Simulation summary

Within r2SCAN+rVV10, a top Co atom (originally bonded to 5 O) carrying 1 hfac (the surface has 1 H on its O atoms) on bare CoO(100) surface (lateral cell area of 1.42 nm²) is found to have a Bader atomic charge of Co of 1.35 e, an overall QTAIM (Bader) charge of the ligands of -0.89 e, an outward atomic displacement of Co of 0.07 angstrom, a shortest bond length between the Co atom and the surface of 2.08 angstrom and a remaining surface coordination of the Co atom, ligands excluded of 4.
the hcp Ru (10-11)[1-210] symmetrical tilt grain boundary containing Mg (sitting substitutionally on Ru positions, solute excess counted as 7.6 solute atoms per nm²) was studied in PBEsol + Landauer transport (remark: the same calculation in r2SCAN missed its lab check on pure metals' clean boundaries; may not be converged), where its impurity-induced excess boundary resistance (resistance × area) equals 0.755 fΩ m², its area-normalized resistance equals 1.04 fΩ m², its mean probability of electron backscattering at the interface equals 62.7 % and its Landauer conductance per unit cross-sectional area equals 0.6035 ×10¹⁵ S/m².
Within rev-vdW-DF2, the band of the scissor of CH2 bonded to C and Si (one mode per cell) at the reacting site after the step O-H* + Si(nPr)Cl3 → O-Si(nPr)Cl2* + HCl on a-SiO2 (4.1 OH/nm²) (lateral cell size 1.5 nm²) (remark: such values missed their lab check in r2SCAN+rVV10; one small patch, and a learned potential made the glass; the product may have lower forms) is found to have a vibrational frequency in the harmonic approximation of 1382 cm^-1.
Interstitial As in diamond cubic Si (space group Fd-3m) (charge 0, spin 1/2, about Cs symmetry, nucleus: Si with 1 As at 2.27 Å and 3 Si at 2.31 to 2.36 Å, 2.27 Å from the atom with the most spin) was studied in DD-PBE0 on HSE06 geometries, where its net unpaired spin inside the atomic Voronoi polyhedron equals 0.015 electrons.
Ni on Se's site in free-standing monolayer 1T-PtSe2 was studied in r2SCAN+rVV10 (remark: such values missed their lab check), where its (+/0) CTL above the VBM equals -0.13 eV, its (+/0) CTL below the CBM equals 1.71 eV, its (+1/0) charge transition level relative to the vacuum level equals -6.08 eV, its (0/-) CTL above the VBM equals 1.59 eV, its (0/-) CTL below the CBM equals -0.02 eV and its (0/-1) charge transition level relative to the vacuum level equals -4.36 eV.
Within rev-vdW-DF2, Zn(Me-amd) adsorbed on Rh(111) (Me-amd: N,N'-dimethylacetamidinate) (remark: this method missed its lab check) is found to have a ΔE_form (ref. Zn(s), CH4(g), NH3(g), H2(g)) of 2.63 eV.
Within r2SCAN, interstitial molecular N2 in amorphous indium gallium oxide (In:Ga = 2:1) (EF = E_CBM, with respect to N2(g), site bordering a void, geometry at charge 0: N2 molecule, both N atoms without metal bonds) (remark: a learned potential made the glass; not checked against measurements; without dispersion; one site in one model) is found to have a ΔEf (charge 0) of 2.11 eV.
Within RPBE//rev-vdW-DF2, the surface reaction N2H4(ads) → 2 NH2(ads) on Mo(110) with NH preadsorbed at a coverage of 7.1 nm⁻² (simulation cell of 1.12 nm² in the surface plane) (remark: not checked against measurements; the layer has a lower arrangement that the search missed; the search may have missed a lower arrangement of the layer) is found to have a ΔE_rxn (species adsorbed separately) of -2.74 eV.
The point defect Si_{O} in monoclinic HfO2 (4e site, 3×Hf + 1×O coordination, d_avg = 2.19 Å, optimal growth limit for incorporation, with μ_Si − μ_Si(elemental) = 0 eV and μ_O − μ_O(elemental) = -4.85 eV) was studied in r2SCAN with HSE06 band edges (remark: an unsure finite-size correction; not checked against measurements), where its energy of formation for net charge +6 with the electron chemical potential at the VBM equals -14.34 eV, its energy of formation for net charge +5 with the electron chemical potential at the VBM equals -11.01 eV, its energy of formation for net charge +4 with the electron chemical potential at the VBM equals -9.32 eV and its defect formation energy with EF halfway between the VBM and CBM equals 2.05 eV.
the pre-reaction complex of the gas-phase ligand exchange Al(CH3)3 + AlI3 → Al(CH3)2I + Al(CH3)I2 (S = 0) was studied in ωB97X-D3(BJ), where its scissile Al–C bond distance equals 2.00 angstrom, its Mayer bond order of the reaction's scissile Al–C bond equals 0.88, its scissile Al–I bond distance equals 2.47 angstrom, its Mayer bond order of the reaction's scissile Al–I bond equals 1.16, its Al–I distance (bond formed in the reaction) equals 5.30 angstrom and its Mayer bond order (MBO) of the Al–I bond created during the reaction equals 0.00.
Within ωB97X-D3(BJ), gaseous IrH3⁺ (doublet, cation of: iridium trihydride) is found to have a Hirshfeld charge on Ir of 0.72 e, a partial charge per H atom (Hirshfeld) of 0.09 e, an Ir Hirshfeld spin population of 0.99 and a Hirshfeld spin population on each H atom of 0.00.
Within RPBE on r2SCAN+rVV10 geometries, single Sc adatom on a free-standing pristine GaS monolayer (remark: not checked against measurements; a trap on the path costs more to leave; the highest hop lies on one face, not in the crossing) is found to have an Eb for penetration through the sheet, from the landing site of 0.25 eV.
CO adsorbed on the Ir(111) surface precovered with 4.8 × 10^14 CH3C/cm² (simulation cell of 1.03 nm² in the surface plane) was studied in rev-vdW-DF2 (remark: this method missed its lab check on clean surfaces), where its adsorption energy E_ads (negative = bound) equals -2.02 eV and its adsorption energy relative to that on the clean surface (positive = destabilized) equals 0.16 eV.
Within PBEsol, randomly distributed substitutional Si on Pt sites in PtSi (space group Pnma) (concentration 24% on the platinum sublattice, 12.0 per 100 sites overall) (remark: the perfect host distorts too; the lattice partly rebuilt itself on relaxing; a cell changed shape, which a film might not allow; not fully relaxed) is found to have a closest Pt···Pt contact of 2.69 angstrom, a smallest separation between any platinum atom and its nearest silicon neighbour of 2.32 angstrom and a closest Si···Si contact of 2.29 angstrom.
Within r2SCAN+rVV10 with HSE06 band edges + a hydrogenic model with r2SCAN's band mass, the point defect C_{P} in In4AsP3 (space group P-43m) (ordered phase of the alloy, optimal growth conditions for incorporation, chemical potentials of 0 eV (C) and -0.7 eV (P) relative to their elemental references) (remark: not checked against measurements) is found to have an energy of formation for net charge 0 with the electron chemical potential at the VBM of 3.01 eV.
Within r2SCAN, LuOs3B2 (space group P6/mmm) (r²SCAN geometry) is found to have a G/A (ballistic) across (0001) of 0.708 ×10¹⁵ S/m², a G/A (ballistic) across (10-10) of 0.540 ×10¹⁵ S/m², a G/A (ballistic) across (11-20) of 0.540 ×10¹⁵ S/m² and a G/A (ballistic) across (10-11) of 0.669 ×10¹⁵ S/m².
Within B3LYP-D4/C-PCM, the aqueous cleavage of the Si-O bond of Si(OH)3-OCH3 (a cluster model of deposited SiO2) by acid hydrolysis with H3O⁺ (3 additional explicit water molecules, 1 M etchant, associative mechanism) (remark: this method missed its lab check; probably too high, as the hydronium must stay beside the bond) is found to have a Gibbs free energy increase at 25 °C between the two points that define the ωB97M-V barrier of 75.1 kJ mol⁻¹.
A C atom (in C9H17HfN2; bonded to H, 2 C and Hf; one of 5 alike) of the adsorbed product of the step HfCp(NMe2)3 → Hf(C5H5)(NMe2)2* + NMe2* on bare TiN(100) surface (adsorbate coverage of 0.86 per nm²) was studied in r2SCAN ΔSCF on r2SCAN+rVV10 geometries (remark: its lab check passed, but had no case like this; the program warned about the relaxation's electronic state; the product may have lower forms), where its BE(C 1s) relative to the Fermi edge with single-line experimental calibration equals 285.39 eV.
Within transition-state theory on r2SCAN-D4//PBE0-D3(BJ), the gas-phase reaction Si(NMe2)3(O2CH) → SiH(NMe2)3 + CO2 (remark: not checked against measurements) is found to have a decadic logarithm of k∞ in s⁻¹ at a temperature of 200 °C of -10.0, a decadic logarithm of k∞ in s⁻¹ at a temperature of 300 °C of -6.0 and a decadic logarithm of k∞ in s⁻¹ at a temperature of 400 °C of -3.2.
Within DD-r2SCAN, the (Li_{Ga} + H_{i}) complex in β-Ga2O3 (minimum-energy configuration at every charge state) (remark: not checked against measurements) is found to have a min eig(Pij), elastic dipole tensor, q = -1, EF − E_VBM = 0 (positive for expansion) of -1.2 eV, a middle principal elastic dipole moment at charge -1, Fermi level at VBM (sign convention: positive expands the crystal) of 1.7 eV and a largest principal value of the elastic dipole tensor in charge state -1 with the Fermi level at the VBM (positive for lattice expansion) of 3.9 eV.
the process H2O + SnH3(SiH3) → SiH3(OH) + SnH4 in the aqueous phase (1 mol dm⁻³ in pure water, undissociated forms, no explicit solvent) was studied in ωB97M-V/C-PCM//B3LYP-D4 (remark: checked against only a few measurements), where its reaction Gibbs energy ΔrG at 25 °C equals -63.1 kJ mol⁻¹.
The reaction [C2H3O2]* + WCl5 → Cl* + [C2H3O2]WCl4* at a full inhibitor layer of acetic acid (bound by AcOH + OH* → C2H3O2* + H2O; 5.4 per nm²), less one molecule per cell, on amorphous Al2O3 surface with an OH density of 7.2 nm⁻² (lateral cell area: 1.11 nm²) was studied in HSE06-D3(BJ)//r2SCAN+rVV10 (remark: not checked against measurements; one patch of a glass that a learned potential made; the reference layer relaxed to a lower form; the slab has a lower form), where its energy of the adsorbed products relative to the separated reactants equals -0.53 eV.
the reaction ZrI4* + Si* → ZrI3* + SiI* on Si-terminated ZrSi2(021) (axes c < a < b) was studied in harmonic transition-state theory on rev-vdW-DF2 (remark: this method missed its lab check on barriers), where its log10 of the forward rate constant in s⁻¹ at 200 °C, per site at unit coverages equals 8.3, its log10 of the forward rate constant in s⁻¹ at 300 °C, per site at unit coverages equals 9.0, its log10 of the forward rate constant in s⁻¹ at 400 °C, per site at unit coverages equals 9.4 and its log10 of the backward rate constant in site⁻¹ s⁻¹ at 300 °C and unit coverages equals 5.7.
Within r2SCAN+rVV10//rev-vdW-DF2, the reaction H2* + Cl* → HCl* + H* on Al/Co-terminated CoAl(110) (remark: the same calculation in rev-vdW-DF2 missed its lab check; only an estimate, as no saddle converged; the slab's lower magnetic state isn't used) is found to have an activation barrier with respect to the separately adsorbed reactants of 1.32 eV.